[r²SCAN on r²SCAN+rVV10 geometries] amorphous La2Si2O7, reaction La-O + H2 → La-H + H-O of one molecule with one La-O bond, at one 2.64 Å bond picked as typical, with the attacked La bonded to 8 O, and the leaving O to 1 Si and 3 La at angles of 94°, 98° and 113° to the bond (remark: the same calculation in r2SCAN+rVV10 missed its lab check on reaction energies; a learned potential made the glass; other bonds change too; the search is unsure in glasses with a metal; the attacked bond doesn't fully break): E(product) − E(empty glass) − E(free molecule) = 1.55 eV
[optB88-vdW//rev-vdW-DF2] reaction N2H4* → 2 NH2* on Ir(211) precovered with 1.6 (MeCp) per nm², periodic surface cell of 1.82 square nanometres (remark: not checked against measurements): ΔrE for separately adsorbed species = -2.51 eV
[optB88-vdW//rev-vdW-DF2] elementary step SiHCl3* + * → SiCl3* + H* on Rh(100) (remark: not checked against measurements): ΔrE for separately adsorbed species = -1.74 eV
[RPBE//rev-vdW-DF2] adsorbed AlHI → adsorbed AlH + adsorbed I on θ-CuAl2(101) with Al/Cu termination (remark: this method puts whole depositions too far uphill): ΔrE for separately adsorbed species = -0.04 eV
[rev-vdW-DF2] reaction Al(CH3CH(CH2)CH3)(EtCp)* → Al(EtCp)* + CH3CH(CH2)CH3* on Al-terminated RuAl(100) (remark: this method puts whole depositions too far uphill): ΔrE for separately adsorbed species = 0.47 eV
[r²SCAN+rVV10//rev-vdW-DF2] NH3* → NH2* + H* on Ru(0001) precovered with 5.9 C2H5/nm², periodic surface cell of 1.02 square nanometres (remark: not checked against measurements): ΔrE for separately adsorbed species = -0.15 eV
[r²SCAN+rVV10//rev-vdW-DF2] reaction Hf(cyclo[CCHCHCHCH])(NH)Cl* → Hf(NH)Cl* + cyclo[CCHCHCHCH]* on Hf/N-terminated HfN(100) (remark: this method puts whole depositions too far uphill): ΔrE for separately adsorbed species = 1.08 eV
[optB88-vdW//rev-vdW-DF2] reaction of adsorbed Co(acac)3 with adsorbed O to Co(acac)2* + CH3C(O)2CHC(CH3)O* on Co(0001), acac: acetylacetonate (remark: this method puts whole depositions too far uphill): ΔrE for separately adsorbed species = 0.45 eV
[RPBE//r²SCAN+rVV10] α-cristobalite SiO2(101) slab with 4.9 single Si–OH groups per square nanometer of surface, reaction Al-O-H* + Sn(NMe2)4 → Al-O-Sn(NMe2)3* + HNMe2 (next cycle's ligand exchange; following O-H* + AlMe3 → O-AlMe2* + CH4 and then O-AlMe2* + H2O → O-AlMe(OH)* + CH4 and then O-AlMe(OH)* + H2O → O-Al(OH)2* + CH4; the grafted Al is bonded to one O and one OH of the surface), computational cell spanning 1.63 nm^2 (remark: not checked against measurements; the starting surface has a lower form): reaction energy from separated reactants to separated products = -0.45 eV, ΔE from infinitely separated reactants to infinitely separated products for the best of the sites tested = -0.62 eV, ΔE (separated reactants → adsorbed products, before desorption) = -0.22 eV, desorption energy of the gaseous byproduct = -0.23 eV
[rev-vdW-DF2] surface reaction SiH3Cl* → SiH3* + Cl* over CoSi(100) (Co/Si termination) at an iPr-amd coverage of 1.3 per nm², 1.56 nm² cell, iPr-amd: N,N'-diisopropylacetamidinate (remark: not checked against measurements; it may split as it lands): ΔrE for separately adsorbed species = -0.21 eV
[rev-vdW-DF2] surface dissociation step CHC(CH)N* + * → CHCCH* + N* on Co/Si-terminated CoSi2(110) (remark: not checked against measurements): ΔrE for separately adsorbed species = 1.44 eV
[rev-vdW-DF2//r²SCAN+rVV10] hydroxylated monoclinic-phase ZrO2 (-111), bridging OH site density 4.5 per nm², reaction O-Zr(C5H5)(NMe2)2* + OH → O-Zr(C5H5)(NMe2)(OH)* + NMe2 (ligand's substitution by a radical; following O-H* + ZrCp(NMe2)3 → O-Zr(C5H5)(NMe2)2* + HNMe2; the grafted Zr is bonded to two O of the surface), 1.33 nm² simulation cell (remark: not checked against measurements): reaction energy from separated reactants to separated products = -2.25 eV
[optB88-vdW//rev-vdW-DF2] the reaction SiH3Cl* → SiH2Cl* + H* on Si-terminated tetragonal MoSi2(112) precovered with 5.6 I per nm², 1.24 nm² cell (remark: not checked against measurements; the surface itself rearranges; the layer rearranges into a higher form than its reference, and a lower one may exist; an adsorbed state may be short-lived; the search may have missed a lower arrangement of the layer): ΔrE for separately adsorbed species = 0.19 eV
[r²SCAN+rVV10//rev-vdW-DF2] reaction MoO(acac)2* → MoO(acac)* + acac* on Mo(111), acac: acetylacetonate (remark: this method puts whole depositions too far uphill): ΔrE for separately adsorbed species = -0.51 eV
[rev-vdW-DF2] reaction Al(MeCp)Cl* → AlCl* + (MeCp)* on Al-terminated D023-ZrAl3(110) (remark: this method puts whole depositions too far uphill): ΔrE for separately adsorbed species = 0.28 eV
[rev-vdW-DF2//r²SCAN+rVV10] (001)-(2×1) surface of Si, clean away from the reaction site, reaction I* + H* → HI(g) (recombinative desorption) at facing atoms of two dimer rows (Ge-I and Ge-H), 2.36 nm² simulation cell (remark: not checked against measurements; a state with two lone dangling bonds may have a lower, spin-polarized form): reaction energy to the separated products = 1.61 eV